DFT results

Task: estimate the r2SCAN+rVV10 result for ScVTe2O8 (P21/c).
Answer: elastic constant (C46) -1.2 GPa